Task: estimate the PW91 result for hexagonal In2SeS in P6_3mc.
Answer: calculated smallest direct gap 0.543 eV

Task: estimate the r2SCAN meta-GGA result for a neutral molybdenum-on-tungsten antisite (Mo_W) in tetragonal intermetallic TaWMo in I4mm (27-atom cell, from the pure elements).
Answer: defect formation energy -0.1 eV

Q: What does GGA-PBEsol give for the (100) monoclinic tungsten diphosphide surface (3.7 Å film)?
A: The surface energy is 1.8 J/m².

Q: What does HSEsol give for a (11-20)-oriented film of antimony (about 11 Å thick, with As for the outermost Sb) (remark: doubtful: the k-points may have missed a band edge, or a crossing of bands)?
A: The calculated band gap is 0.4 eV.

Q: What does GGA-PBE give for the (010) surface of GeSiO4 in P21/c (8.7 Å film)?
A: The surface energy is 0.8 J/m².

Q: What does WC give for Ge substituting for N in CuAu-ordered AlGaN2 in P-4m2 (1 in 16) (remark: doubtful: it includes the strain energy of another functional's geometry)?
A: The substitution energy is 6.3 eV.

Task: estimate the revPBE result for the (100) facet of orthorhombic palladium platinum silicide (PdPtSi2) in Pmn2_1 (7.2 Å film).
Answer: calculated band gap 0.0 eV

Q: What does GGA-PBE give for a neutral boron interstitial defect (B_i) in rhombohedral indium in R-3m (27-atom cell, from the pure elements)?
A: The defect formation energy is 2.0 eV.

Task: estimate the r2SCAN meta-GGA result for Li2CuTeS3I in Cm (remark: doubtful: it includes the strain energy of another functional's geometry).
Answer: energy of formation -0.7 eV per atom

Task: estimate the GGA-PBE result for the (100) tetragonal intermetallic Co2NiAl surface in I4/mmm (7.1 Å film).
Answer: work function 4.5 eV

Q: What does optB88-vdW give for a neutral Sb-on-Te antisite (next to 2 Bi and 1 Sb) in a sheet of BiSbSTe2 (20-atom cell) (remark: doubtful)?
A: The net spin moment of the cell is 0.461 μB and the largest spin moment on one atom is 0.081 μB.

Task: estimate the GGA-PBEsol result for the (010) monoclinic Sn2Ge3S2Te3 surface in Cm (6.2 Å film).
Answer: surface energy 0.4 J/m²

Q: What does MACE-MPA-0 (machine-learned potential) give for the (010) orthorhombic PtNiGeSi surface in Pmc2_1 (11.8 Å film)?
A: The surface energy is 1.5 J/m².

Task: estimate the PET-OMat-S (machine-learned potential) result for an arsenic-for-silicon substitution (As_Si) (next to 1 Nb, 5 Pt and 2 Si) in orthorhombic niobium platinum silicide (NbPt2Si3) in Pmc2_1 (1 in 12).
Answer: substitution energy 0.7 eV

Q: What does GGA-PBEsol give for a neutral zinc-on-calcium antisite (Zn_Ca) (site 1 of 3) in trigonal calcium zinc oxide (CaZnO2) in P3m1 (36-atom cell)?
A: The calculated widest gap near the Fermi level is 1.408 eV and the calculated gap between filled and empty levels is 1.408 eV.

Task: estimate the PBE+D3(BJ) result for a 2D form of aluminum indium gallium selenide (Al5InGa2Se8) (remark: doubtful).
Answer: ionization potential 5.8 eV

Q: What does GGA-PBE give for V3Ga in Cmmm?
A: The calculated band gap is 0.0 eV.
In the lab, V3Ga (phase not stated) shows a band gap of 0 eV (a metal, no gap).

Task: estimate the rev-vdW-DF2 result for Nb3Se2S4 in P1.
Answer: energy of formation -1.1 eV per atom

Task: estimate the GGA-PBE result for hexagonal Co2AsI in P-6m2 (remark: doubtful: it includes the strain energy of another functional's geometry).
Answer: energy of formation 0.2 eV per atom

Task: estimate the r2SCAN meta-GGA result for the (110) cubic intermetallic ZnPb surface in Pm-3m (7.8 Å film).
Answer: work function 4.1 eV

Q: What does PBE+D3(BJ) give for a 2D form of monoclinic hafnium vanadium sulfide (HfVS4) in P2/m (1 layer)?
A: The energy of formation is -1.2 eV per atom.

Task: estimate the r2SCAN+rVV10 result for Bi substituting for Sn in SnGe2O6 in C2/c (1 in 4).
Answer: net spin moment of the cell 1 μB and largest spin moment on one atom 0.185 μB

Q: What does r2SCAN+D3(BJ)-ATM give for a 2D form of monoclinic hafnium zirconium tin sulfide (HfZrSn2S8) in Pm (1 layer)?
A: The calculated smallest direct gap is 1.884 eV.

Q: What does rev-vdW-DF2 give for Na4H3F in Pm-3m?
A: The mean electron mass is 0.45 electron masses.